Simulation summary

DFT (r2SCAN) gives Rh8Zn5B4 in No. 65 (r2SCAN-relaxed structure, c < a < b) a ρλ along the a axis at constant λ of 20.6 ×10⁻¹⁶ Ω m², a b-axis ρ₀λ figure of merit in the constant-mean-free-path approximation of 33.5 ×10⁻¹⁶ Ω m², a (ρ₀λ)_c, constant mean free path of 12.1 ×10⁻¹⁶ Ω m² and a ρλ product (constant mean free path, from the direction-averaged conductivity) of 18.6 ×10⁻¹⁶ Ω m².
RPBE//r2SCAN+rVV10 gives the etch step *HfBr3 + HBr(g) → *HfBr3-Br + H (on 1 O) (HBr splitting its H-Br bond; once the site has reacted with 3 HBr) on clean a-HfO2 (lateral cell area of 1.19 nm²) (remark: not checked against measurements; a surface atom is also pulled from its site; one patch of a glass that a learned potential made; other bonds change too; the product isn't quite the equation's) an energy change from the separated reactants to the product of -1.20 eV.
LAK on r2SCAN geometries gives an O atom (bonded to 1 In, 1 Ga and 1 Zn; 3.24 Å from the defect) at an O vacancy holding one H (charge -1; as H on metal; the missing O was bonded to 1 In, 1 Ga and 1 Zn; nearest metals Zn at 1.8 Å, In at 1.8 Å, In at 2.8 Å, In at 2.9 Å and Ga at 3.1 Å) in amorphous 4:2:3 indium-gallium-zinc oxide (remark: such values missed their lab check; a learned potential made the glass; metals trap two of the electrons, and in HSE06 such forms are almost never as stable as charge +1) a NQCC C_Q for ¹⁷O of 3.75 MHz.
r2SCAN-D4//ωB97X-D3(BJ) gives gaseous Rh(dmae)2 (name: bis(2-dimethylaminoethoxo)rhodium) (remark: not checked against measurements) a vertical IE of 6.23 eV, an AIE of 6.13 eV, an adiabatic electron affinity of 0.24 eV and an anion vertical detachment energy of 0.49 eV.
ωB97M-V//r2SCAN+rVV10 gives H2S on a free-standing WSe2 monolayer (0.66 intact molecules per nm²) (remark: not checked against measurements) an adsorption energy (negative if bound) of -0.19 eV.
DFT (r2SCAN) gives a C vacancy near the interface of SiO2 on 4H-SiC(11-20) (0.8 Å into the 4H-SiC from interface 2, at a site bonded to 1 O + 3 Si) (remark: one site in one model; a metastable level in HSE06; the defect moves or rebonds away from this site; the same calculation in HSE06 missed its lab check) a thermodynamic transition level ε(+2/+1) relative to the 4H-SiC valence band maximum of 1.84 eV.
LAK on r2SCAN geometries gives a Ga atom (bonded to 4 O; 3.09 Å from the defect) at interstitial H (charge -1; as H on metal; nearest metals Zn at 1.7 Å, In at 2.0 Å, In at 2.6 Å, Zn at 3.0 Å and Ga at 3.1 Å) in amorphous 5:1:6 indium-gallium-zinc oxide (remark: such values missed their lab check; a learned potential made the glass; usually not the lowest form at this charge) a ⁷¹Ga quadrupole coupling constant (C_Q) of -15.1 MHz.
rev-vdW-DF2 gives the reaction COH* → CO* + H* on Ru/Si-terminated CsCl-type RuSi(110) a TS O···H distance (bond cleavage) of 1.14 Å, a TS imaginary mode frequency with a frozen slab (absolute value) of 800 1/cm, a transition-state net Bader charge of the adsorbate of -0.10 e and a ZPVE correction to the forward barrier height of -0.16 eV.
rev-vdW-DF2 predicts that the band of the bend of CH bonded to two C and Hf (the 5th highest in wavenumber of 5 such; 3 modes per cell) at the reacting site after the step N-H* + HfCp(NMe2)3 → N-Hf(C5H5)(NMe2)2* + HNMe2 on β-Si3N4(0001) with 6.0 NH2 and 6.0 NH per nm² (1.5 nm² cell) (remark: such values missed their lab check in r2SCAN+rVV10; the product may have lower forms) has a harmonic band position averaged over modes with intensities as weights of 788 1/cm.
r2SCAN+rVV10//rev-vdW-DF2 predicts that SiF2I2 adsorbed on the Si-terminated NiSi2(111) surface (remark: the same calculation in rev-vdW-DF2 missed its lab check) has an adsorption energy E_ads (negative = bound) of -0.51 eV and a formation energy with HF(g), SiH4(g), HI(g) and H2(g) as reference species of -4.50 eV.
PBE0-D3(BJ)//ωB97X-D3(BJ) predicts that gaseous C5Me5 (name: pentamethylcyclopentadienyl radical) has an AIE of 6.70 eV.
ωB97M-V//ωB97X-D3(BJ) predicts that the gas-phase unimolecular decomposition of the CClBr2 cation to CBr2 + Cl⁺ (remark: not checked against measurements) has a dissociation energy at 0 K of 8.11 eV.